Computed values

We ran LAK + Landauer transport on interstitial N at the (112)[1-10] symmetric tilt grain boundary in C11b MoSi2 (4.89 solute atoms per nm²) (remark: the same calculation in r2SCAN missed its lab check on pure metals' clean boundaries; the solute changed the boundary's structure; may not be converged; sensitive to the cell, as the crystal has few channels) and found that its excess specific resistance relative to the clean boundary is 94.2 fΩ m², its area-normalized resistance is 111 fΩ m², its average electron reflection coefficient is 92.8 % and its area-normalized Landauer conductance is 0.008390 ×10¹⁵ S/m².
When the Li(Ga) defect in indium gallium zinc oxide (ZnInGaO4) [R3m] (Δμi = 0 for all elements, relative to the elemental phases) is calculated with DFT-HSE06 (remark: not checked against measurements), the energy of formation for net charge -2 with the electron chemical potential at the VBM is 6.72 eV.
When a N3≡Si• dangling bond near the Si3N4/GaN polar-face interfaces (1.0 Å into the amorphous Si3N4 from interface 2, the N face, (000-1), of GaN against Si3N4, total charge 0, reaction: Si-H + H2O → Si-OH + H2) is calculated with HISS + transition-state theory with a kT/h prefactor (remark: one path at one site in one model; not checked against measurements), the log10 of the forward rate constant (s⁻¹) from the ZPE-corrected barrier at 125 °C is -10.7, the log10 of the forward rate constant (s⁻¹) from the ZPE-corrected barrier at 400 °C is -0.8, the base-10 logarithm of the reverse rate constant (s⁻¹) including zero-point energy at 125 °C is -7.8 and the base-10 logarithm of the reverse rate constant (s⁻¹) including zero-point energy at 400 °C is 0.9.
We ran ωB97X-D3(BJ) on gaseous YH(OEt)2 (name: diethoxohydridoyttrium) and found that its Hirshfeld charge on Y is 0.88 e, its Hirshfeld net atomic charge of the lone H substituent at the central Y is -0.28 e and its Hirshfeld charge on each ethoxo ligand is -0.30 e.
When the gas-phase ion-pair formation e⁻ + AsMe2Ph → AsMePh⁺ + CH3⁻ + e⁻ is calculated with B2GP-PLYP-D3(BJ)//ωB97X-D3(BJ) (remark: not checked against measurements), the thermodynamic energy threshold E_thr at 0 K is 9.78 eV.
We ran DFT-HSE06 on a Si atom (bonded to 4 Si at 2.35 to 2.57 Å; 2.1 Å from the defect's centre; 7.7 Å into the Si from the interface) at a Si vacancy (charge -2; 8.8 Å into the Si from the interface) in a stack of Si(001)–SiO2 interface model 3 (remark: one small model of the interface; the carrier is trapped on other atoms nearby) and found that its IAO partial charge on Si in the ground state is -0.09 e.
When dissociative electron ionisation of an isolated SiH2FCl molecule into SiH2F⁺, atomic chlorine and 2 outgoing electrons is calculated with B2GP-PLYP-D3(BJ)//ωB97X-D3(BJ) (remark: not checked against measurements), the thermodynamic energy threshold E_thr at 0 K is 12.85 eV.
When the surface dissociation step Ir(CH2CHCH2)* + * → Ir(CH2CHCH)* + H* on Al/Ir-terminated IrAl(110) is calculated with r2SCAN+rVV10//rev-vdW-DF2 (remark: the same calculation in rev-vdW-DF2 missed its lab check), the activation barrier relative to the adsorbed reactant is 0.72 eV.
When Al replacing Ga, plus added H, near the interface of an amorphous Al2O3 layer on amorphous InGaZnO4 (at a depth of 0.4 Å in amorphous InGaZnO4 from interface 1) is calculated with DFT-HSE06 (remark: one site in one model), the total spin magnetization in charge state +1 is 0.00 μB.
When Al(CH3)2ClF adsorbed on Al/Rh-terminated RhAl(110) is calculated with rev-vdW-DF2, the shortest Cl-Rh distance (adsorbate Cl, surface Rh) is 2.54 angstrom, the shortest F-Al distance (adsorbate F, surface Al) is 1.87 angstrom, the max. Al-C bond length (adsorbate) is 1.96 angstrom, the Al–Cl bond length in the adsorbate is 2.28 angstrom and the Al–F bond length in the adsorbate is 1.81 angstrom.
When the Mo(Si) defect in c-silicon (ground-state configuration in each charge state) is calculated with DD-r2SCAN, the diagonal component of the isotropic elastic dipole tensor, P11 = P22 = P33 (charge state 0, positive for lattice expansion) is 3.8 eV.
We ran ωB97X-D3(BJ) on the gas-phase reaction Mo(MeCp)(CO)(NO) + Si(OH)2(OSiH3)2 → MoH(OSi(OH)(OSiH3)2)(MeCp)(CO)(NO) (second reactant: a molecular model of a geminal silanol; surface modeled: silica) and found that its r_H–O (broken bond, product geometry) is 3.51 angstrom, its MBO of the broken H–O bond in the product is 0.00, its length of the newly formed Mo–H bond in the product is 1.69 angstrom, its Mayer bond order (MBO) of the newly formed Mo–H bond in the product is 0.77, its length of the newly formed Mo–O bond in the product is 2.04 angstrom and its Mayer bond order (MBO) of the newly formed Mo–O bond in the product is 0.67.
When the orthorhombic antipolar polymorph of HfO2 with Pbca symmetry (epitaxial constraint: polar phase (011), biaxial strain +1%, orientation chosen by lowest energy for this phase) is calculated with HSE06 on r2SCAN+rVV10 geometries (remark: not checked against measurements), the total energy relative to the ferroelectric orthorhombic (Pca2_1) film is -8.2 meV per formula unit.
When the reaction ReO3H(g) → ReO2H(g) + O(g) is calculated with PBE0-D3(BJ)//ωB97X-D3(BJ) (remark: not checked against measurements; a ground state's spin is unsure), the BDE at 0 K is 6.56 eV.
When calcium-doped TiO2 anatase with interstitial hydrogen (1 Ca in place of Ti and 2 H_int in 8 formula units) (space group P1, fully optimized lattice, most stable atomic arrangement found, axes referred to ideal anatase with a ≤ b) is calculated with PBEsol on r2SCAN+rVV10 geometries (remark: not checked against measurements), the average BEC of Ti along a is 6.12 e, the mean Born effective charge Z*bb of Ti is 5.86 e, the mean cc component of the Born effective charge tensor of Ti is 5.39 e, the average BEC of Ca along a is 2.45 e, the mean Born effective charge Z*bb of Ca is 2.50 e and the mean cc component of the Born effective charge tensor of Ca is 2.73 e.
We ran harmonic transition-state theory on r2SCAN+rVV10//rev-vdW-DF2 on CH3CHCHC* → CH3CCHC* + H* on the Al-terminated θ-CuAl2(001) surface (remark: the same calculation in rev-vdW-DF2 missed its lab check on barriers) and found that its log10 of the forward rate constant in s⁻¹ at 200 °C is 0.6, its log10 of the forward rate constant in s⁻¹ at 300 °C is 2.9 and its log10 of the forward rate constant in s⁻¹ at 400 °C is 4.4.